First-principles data

Q: What does HSE06 give for interstitial oxygen near the interface between amorphous Al₂O₃ and the underlying amorphous InGaZn₄O₇ (within amorphous Al₂O₃, 0.1 Å off interface 1, attached to 2 O in charge state q = +2, to 2 Al and 3 Zn in charge state q = -2) (remark: one site in one model; its depth differs with its charge; this method missed its lab check)?
A: The isotropic O-17 hyperfine coupling of the atom with the most spin (charge state +1) is -52.7 MHz.